| Formula | System | Method | Remark | ¹⁷O NMR quadrupolar coupling parameter C_Q [MHz] |
|---|---|---|---|---|
| non-crystalline InGaZnO4 formed by cooling at 3 kelvin per picosecond | O atom (bonded to 2 In and 2 Zn at 1.97 to 2.16 Å), defect-free, melt-quenched sample 4 | LAK on r2SCAN geometries | such values missed their lab check; a learned potential made the glass | -1.37 |